{"compound": "the reaction Si3H8* → SiH3SiH2* + SiH3* on Si-terminated C54-TiSi2(111) precovered with 15.4 F per nm²", "system": "1.36 nm² cell", "method": "r2SCAN+rVV10//rev-vdW-DF2", "remark": "the same calculation in rev-vdW-DF2 missed its lab check on clean surfaces' barriers; the layer has a lower arrangement that the search missed; the surface itself rearranges; counts from the reactant's rearranged layer; the top may be too high, as its layer is in a higher form than the reactant's; may include a further rebuilding of the surface; only an estimate, as no saddle converged; it binds differently on the clean surface", "change in apparent activation energy relative to the clean surface, both measured from the gas phase [eV]": 2.88}
{"compound": "sapphire (Al2O3)", "system": "Hf–H defect pair (Hf(Al)–H(i)), N↑ − N↓ equivalent to 0 μB at q = 0 and 1 μB at q = -1", "method": "DD-r2SCAN + one-dimensional multiphonon theory with HSE06 coupling", "remark": "from an extrapolated curve; such values missed their lab check badly, and real capture can be far faster", "electron capture cross section by direct multiphonon emission at 300 K for the defect in charge state 0 [cm²]": 3.2e-16}